Computed values

4H-SiC, iron atom occupying a silicon lattice site, 4H polytype, charge -1, spin 5/2, on the hexagonal site of Si, about C3v symmetry, nucleus: C with 4 Si at 1.87 to 1.89 Å, 4.77 Å from the atom with the most spin, mean of 6 alike | r2SCAN on HSE06 geometries (remark: in a test radical the isotropic part was over 25% off the all-electron value) | A_iso(¹³C): 2.30 MHz | dipolar ¹³C hyperfine coupling constant T (A∥ = a_iso + 2T): 0.53 MHz